Simulation summary

crystal	symmetry	case	functional	remark	result
NiZrGeAs	P4/nmm	applied [110]–[001] shear of +2.25%	r²SCAN	-	near-Fermi-level density of states (DOS, window half-width ≈ 0.2 eV) 0.597 states/eV per atom; spin polarisation near the Fermi level -53.23 %; maximum local spin moment 0.270 Bohr magnetons
Sr3Bi2S4Te2	R-3m	-	SevenNet-l3i5+D3(BJ) (machine-learned potential)	-	bulk modulus 43 GPa
Ag2PbVO4	P-6m2	-	GGA-PBEsol	-	volume per atom 15.5 A^3/atom
Sr2Pt6Si	C2/m	+3% axial strain in the [100] direction	GGA-PBEsol	-	calculated band-gap energy 0.00 eV
Sn2Ge3O8	C2/m	-	GGA-PBEsol	-	calculated band-gap energy 3.09 eV
elpasolite Cs2NaYBr6	Fm-3m	+1.6% biaxial strain in the (001) plane	GGA-PBEsol	-	E(ε) − E(0) 1.962 meV/atom; avg. in-plane stress (+ = tension) 0.587 GPa
BaSrZr2O6	Imm2	+2% uniaxial strain along [100]	PET-MAD-S 1.6 (machine-learned potential)	-	E(ε) − E(0) 3.944 meV/atom; longitudinal stress in uniaxial tension (+) or compression (−) 4.378 GPa
Mg2AuInS4	I-42m	-	DFT-LDA	-	me* 0.16 m₀
InGa6Sb7	R3m	-	r²SCAN	-	theoretical density 5.519 g/cm3; ⟨dNN⟩ 2.665 angstrom; cell length a 4.383 angstrom; c-axis length 75.16 angstrom; mean distance between the antimony site and the 4 closest atoms 2.685 angstrom
CO2	Pbcn	-2.25% equibiaxial strain in (100)	r²SCAN	-	calculated band-gap energy 7.25 eV
KHS	Pmc21	-	evGW0@r2SCAN	-	calculated band-gap energy 6.14 eV
Na2SeO4	Cmcm	+0.75% axial strain in the [010] direction	DFT-LDA	-	directionally averaged hole effective mass (harmonic mean) 3.073 m₀
ordered SrHgIn0.5Ga2.5	C2	-	BLYP	-	formation enthalpy -0.45 eV/atom
Rb2CuNiCl6	P-3m1	+2% equibiaxial strain in (0001)	MGGAC	-	spin polarisation near the Fermi level -100 %; maximum local spin moment 1.651 Bohr magnetons
MoCl6	P-31m	at 1 GPa	TASK	-	directionally averaged hole effective mass (harmonic mean) 2.054 m₀
SrBa2Te3	P-3m1	in the SrPb2Te3 lattice	GGA-PBEsol	-	me* 0.29 m₀
TiTaO4	P21/c	-	N12	-	near-Fermi-level density of states (DOS, window half-width ≈ 0.4 eV) 0.447 states/eV per atom; spin polarisation near the Fermi level 59.62 %; maximum local spin moment 0.744 Bohr magnetons
MnRh4Au	P-1	-	GGA-PBEsol	-	theoretical density 13.22 g/cm3; ⟨dNN⟩ 2.636 angstrom; cell length a 3.796 angstrom; unit cell dimension b 4.674 angstrom; c-axis length 5.426 angstrom; mean distance between the rhodium site and the 12 closest atoms 2.699 angstrom
Co7Ni2Cu	P3m1	-1.2% axial strain in the [0001] direction	GGA-PBEsol	-	near-Fermi-level density of states (DOS, window half-width ≈ 0.2 eV) 0.863 states/eV per atom; spin polarisation near the Fermi level -62.81 %; maximum local spin moment 1.587 Bohr magnetons; E(ε) − E(0) 1.768 meV/atom; longitudinal stress in uniaxial tension (+) or compression (−) -4.525 GPa
LuZnPO	R-3m	-1.2% axial strain in the [0001] direction	r²SCAN	-	E(ε) − E(0) 1.391 meV/atom; longitudinal stress in uniaxial tension (+) or compression (−) -2.176 GPa
Fe2NiSn3	Cmmm	-	vdW-DF-cx	-	total magnetic moment per atom 0.49 μB per atom
RuNi2Pt2Pd	P4/mmm	+1% equibiaxial strain in (001)	SCAN+rVV10	-	near-Fermi-level density of states (DOS, window half-width ≈ 0.2 eV) 1.043 states/eV per atom; spin polarisation near the Fermi level -47.51 %; maximum local spin moment 0.911 Bohr magnetons
Be2Hg3S4Se	Imm2	-	MACE-MPA-0 (machine-learned potential)	-	formation enthalpy -0.40 eV/atom
Y3Ni2Ag3	P-62m	-2% equibiaxial strain in (0001)	GGA-PBEsol	doubtful: the average over energy may be far from the value at the Fermi level itself, and can even change the other way	near-Fermi-level density of states (DOS, window half-width ≈ 0.2 eV) 0.696 states/eV per atom